Computed values

We ran HSE06 on MoTiCa2O6 in P-1, No. 2 and found that its calculated band gap is 1.47 eV.
When C24H24O2S6 in P-1 is calculated with r2SCAN+rVV10, the elastic constant (C11) is 21.5 GPa, the elastic constant (C12) is 9.7 GPa, the elastic constant (C13) is 12.7 GPa, the elastic constant (C22) is 17.0 GPa, the elastic constant (C23) is 7.7 GPa and the elastic constant (C33) is 20.5 GPa.